Computed values

PBE+D3(BJ) gives Sb_{S} in a sheet of B6C3S2Se (1 in 6) (remark: doubtful) a WF of 4.0 eV. optB88-vdW gives the (0001) surface of Pt2Si3 (P63/mmc) (6.0 Å film) a WF of 4.4 eV. PBEsol gives the (110) Al2CuRu surface (P4/mmm) (8.7 Å film) a WF of 4.8 eV. r²SCAN predicts that the (100) AlB2Fe2 MAB phase surface (4.3 Å film) (remark: doubtful) has a WF of 4.6 eV. LDA gives a (010)-oriented film of GeSiW (about 8 Å thick ({001} on the underlying tetragonal axes), with Pd for the outermost Ge) a WF of 4.6 eV. PBEsol gives a two-dimensional crystal of AsBrCuZn (R3m) (2 layers) (remark: doubtful) a WF of 5.0 eV. PBE gives the (100) ordered W0.5Mo0.5Si2 surface (C2/m) (11.7 Å film) a WF of 4.5 eV. PBEsol predicts that the (11-20) surface of InGaNSb (P3m1) (5.8 Å film) has a WF of 4.7 eV.